| formula | case | method | quadrupole coupling eQVzz/h of ¹⁴N [MHz] | net spin on the atom (in its Voronoi cell) [electrons] |
|---|---|---|---|---|
| beta-silicon nitride | pair made of a vacant Si site and a Ge substitutional on Si, charge -1, spin 1/2, about C1 symmetry, nucleus: N with 3 Si at 1.74 to 1.75 Å, 2.6 Å from the atom with the most spin | r2SCAN on HSE06 geometries | -1.77 | 0.102 |